First-principles data

formula  symmetry  theory  result
orthorhombic V₆WCr₅  No. 65  r²SCAN  Fermi-level DOS projected onto V 3d orbitals (per eV per V atom) 0.91; Fermi-level DOS projected onto W 5d orbitals (per eV per W atom) 0.75; Fermi-level DOS projected onto Cr 3d orbitals (per eV per Cr atom) 0.94
hexagonal Li₂Co₁₂P₇  No. 174  r²SCAN  Fermi-level DOS projected onto Co 3d orbitals (per eV per Co atom) 0.51; Fermi-level DOS projected onto P 3p orbitals (per eV per P atom) 0.12
orthorhombic Ti₃Mn  No. 63  r²SCAN  Fermi-level DOS projected onto Ti 3d orbitals (per eV per Ti atom) 0.60; Fermi-level DOS projected onto Mn 3d orbitals (per eV per Mn atom) 0.78
monoclinic SrIn₃Bi₃  No. 11  r2SCAN+rVV10  Fermi-level DOS projected onto Sr 4d orbitals (per eV per Sr atom) 0.28; Fermi-level DOS projected onto In 5s orbitals (per eV per In atom) 0.13; Fermi-level DOS projected onto In 5p orbitals (per eV per In atom) 0.25; Fermi-level DOS projected onto Bi 6s orbitals (per eV per Bi atom) 0.046; Fermi-level DOS projected onto Bi 6p orbitals (per eV per Bi atom) 0.40
Sr4RhZn3  Pmm2  r²SCAN  Fermi-level DOS projected onto Sr 4d orbitals (per eV per Sr atom) 0.66; Fermi-level DOS projected onto Rh 4d orbitals (per eV per Rh atom) 0.32; Fermi-level DOS projected onto Zn 3d orbitals (per eV per Zn atom) 0.007
Zr12TiAl3  P4/mmm  r²SCAN  Fermi-level DOS projected onto Zr 4d orbitals (per eV per Zr atom) 0.90; Fermi-level DOS projected onto Ti 3d orbitals (per eV per Ti atom) 1.24; Fermi-level DOS projected onto Al 3p orbitals (per eV per Al atom) 0.28
tetragonal Hf₂ZrNi₂  No. 127  r²SCAN  Fermi-level DOS projected onto Hf 5d orbitals (per eV per Hf atom) 0.81; Fermi-level DOS projected onto Zr 4d orbitals (per eV per Zr atom) 1.19; Fermi-level DOS projected onto Ni 3d orbitals (per eV per Ni atom) 0.36
tetragonal TiVW₆  No. 123  r²SCAN  Fermi-level DOS projected onto Ti 3d orbitals (per eV per Ti atom) 0.58; Fermi-level DOS projected onto V 3d orbitals (per eV per V atom) 0.54; Fermi-level DOS projected onto W 5d orbitals (per eV per W atom) 0.35